{"formula": "amorphous SiO2 with 1.4 free OH per nm²", "case": "reaction Si* + 2 BBr3(g) → [2 B in Si's place, with 2 Br adsorbed]* + SiBr4(g) at a top Si atom (originally bonded to 4 O), 1.45 nm² cell", "xc": "r²SCAN+rVV10", "remark": "not checked against measurements; a state may be metastable; another Si also takes a fifth neighbour, which the equation doesn't show; one patch of a glass that a learned potential made; the site is in a strained three-membered ring; the surface is metastable, as it has a lower form", "reaction energy of the conversion [eV]": -3.41}